Task: estimate the rVV10 result for B2NP (P-3m1) (under an applied pressure of 1 GPa).
Answer: density of states within about 0.2 eV of the Fermi level 0.098 states/eV per atom

Task: estimate the r2SCAN+rVV10 result for intermetallic Pd2Ag (Cmcm) (under an applied pressure of 8 GPa).
Answer: density of states within about 0.2 eV of the Fermi level 0.751 states/eV per atom

Q: What does LDA give for ZrTi2N3 (I4/mmm)?
A: The density of states within about 0.2 eV of the Fermi level is 0.369 states/eV per atom.

Task: estimate the r2SCAN result for intermetallic Ta2W2Mo3 (C2/m).
Answer: density of states within about 0.2 eV of the Fermi level 0.407 states/eV per atom

Task: estimate the PBEsol result for intermetallic Ag2Cu3NiSn2 (Pm) (uniaxial [001] strain of +2%).
Answer: density of states within about 0.2 eV of the Fermi level 0.356 states/eV per atom, energy relative to the unstrained cell 1.908 meV/atom and uniaxial stress, positive in tension 1.931 GPa

Task: estimate the LDA result for CuBiTe2 (copper bismuth telluride) (P3m1).
Answer: density of states within about 0.2 eV of the Fermi level 0.361 states/eV per atom

Task: estimate the WC result for Sn2GePb (Pmm2) (+3.6% shear, axes [010] and [001]).
Answer: density of states within about 0.2 eV of the Fermi level 0.152 states/eV per atom and mean Fermi velocity 6.126 10⁵ m/s

Q: What does PBEsol give for GdCoAgB2 (gadolinium cobalt silver boride) (I-4m2) (under an applied pressure of 12 GPa)?
A: The density of states within about 0.2 eV of the Fermi level is 0.742 states/eV per atom, the spin polarisation near the Fermi level is -10.11 % and the largest spin moment on one atom is 6.804 μB.